Computed values

At the DFT-HSE06 level, bismuth niobate(111̄) [C2/c, monoclinic] (outermost layer O (out of BiO), subsurface Bi (out of BiO) and O, from the bulk band edges) shows an ionization potential (IP) of 6.75 eV.
According to DFT-HSE06, the (100) surface of La3Au3Bi4 [I-43d] (ending in half a plane of La2Au2 over 2 Bi, from the bulk band edges) has an ionization potential (IP) of 4.10 eV.
At the DFT-HSE06 level, nickel trifluoride(101̄1) [R3̄, rhombohedral] (outermost layer F, subsurface Ni, from the bulk band edges) (remark: The electron affinity lies outside the usual range, so it may be wrong) shows an ionization potential (IP) of 10.63 eV.
According to DFT-r2SCAN, the (101) surface of Al2O3 [Pbcn] (ending in O over Al, from the bulk band edges) has an ionization potential (IP) of 7.72 eV.
At the DFT-HSE06 level, the (001) surface of FeSeS [Pmn21] (ending in Se over Fe, from the bulk band edges) shows an ionization potential (IP) of 6.10 eV.
According to DFT-HSE06, Pd₃Na₂O₄(011) [Immm, orthorhombic] (outermost layer a half layer of Pd, subsurface O, from the bulk band edges) has an ionization potential (IP) of 4.62 eV.
At the DFT-HSE06 level, MoInO₄(111) [Cmmm, orthorhombic] (outermost layer O, subsurface O and InMo, from the bulk band edges) shows an ionization potential (IP) of 6.10 eV.
According to DFT-HSE06, the (001) surface of Ca2BN2F [Pnma] (ending in Ca over N, from the bulk band edges) has an ionization potential (IP) of 5.59 eV.
At the DFT-r2SCAN level, Y₃PrS₆(001) [P2₁/m, monoclinic] (outermost layer S, subsurface YS, from the bulk band edges) (remark: 4f levels left out) shows an ionization potential (IP) of 5.20 eV.
At the DFT-HSE06 level, the (001) surface of C4H16I4N2O2Pb [P21/c] (ending in I (out of HI) over H, H (out of HI) and H, from the bulk band edges) shows an ionization potential (IP) of 5.96 eV.
According to r2SCAN+rVV10, SnPbTe₂(101̄4) [R3m, rhombohedral] (outermost layer Sn, subsurface Te, from the bulk band edges) has an ionization potential (IP) of 4.16 eV.
According to DFT-r2SCAN, yttrium fluoroselenide(101̄) [P2₁/m, monoclinic] (outermost layer Se (out of YSe), subsurface F, from the bulk band edges) has an ionization potential (IP) of 5.96 eV.